Computed values

Compound	Functional	Remark	Rate constant k_hop(25 °C) per path, easiest direction [s⁻¹]	Rate constant k_hop(100 °C) per path, easiest direction [s⁻¹]	Rate constant k_hop(250 °C) per path, easiest direction [s⁻¹]	Rate constant k_hop(400 °C) per path, easiest direction [s⁻¹]
isolated Ag_ad on Cu(111) (biaxial tension, ε = 3%)	transition-state theory on PBEsol with r2SCAN+rVV10's prefactor	not checked against measurements; only a scale, as the barrier is under 3 kT	1.7e+11	2.5e+11	4.1e+11	5.3e+11